Calculated properties

## RbOH [Cmcm, orthorhombic], +1.5% shear strain between [010] and [001]
HSE06@PBE results
calculated E_g (direct): 4.978 eV